Computed values

Task: estimate the CCSD(T)//PBE0-D3(BJ) result for the gas-phase reaction SiI3OCH(CH2N(CH3)2)(CH3) → CH3N(CH3)CH2CHCH2 + SiI3OH (remark: the same calculation in ωB97M-V missed its lab check on main-group barriers).
Answer: transition-state enthalpy relative to reactants at 298 K, one step 227.2 kJ/mol